Simulation summary

## initially bare monoclinic HfO2(-111), then modified (added HCl: 10.7 per nm²), recoil ejection of HCl from the surface, kick along the outward normal to the group HCl as a whole, which has no covalent bonds to the surface and whose Cl lies 2.95 Å below the highest atom, 1.31 nm² cell at 0 K
HSE06 on r2SCAN geometries results
remark: not checked against measurements
unrelaxed removal energy of neutral HCl (all atoms fixed): 0.28 eV

## surface obtained by adding 13.7 H atoms per nm² to bare Cu(111), recoil ejection of CuH from the surface, kick along the outward normal to the entire CuH group with the ligands it shares with neighbours, 9 Cu–Cu, 2 Cu–H and 2 H–Cu surface bonds, Cu 0.79 Å beneath the top atom, cell area 0.66 nm², 0 K
r2SCAN results
remark: this method missed its lab check on differences between elements' cohesive energies
unrelaxed removal energy of neutral CuH (all atoms fixed): 5.22 eV